formula, space group, case, functional, result
InAlO3, #8, -, DFT-PBE, electron effective mass 0.26 m_e
Li2AgCd, F-43m, "(100) surface, 6.9 Å film", PBE+D3, work function 3.61 eV